Calculated properties

compound & symmetry & case & functional & remark & energy of substitution [eV] \\
\hline
InGa3PAs3 & P1 & Pb_Ga defect (next to 3 As and 1 P), 1 out of 12 & GGA-PBEsol & doubtful & 1.49 \\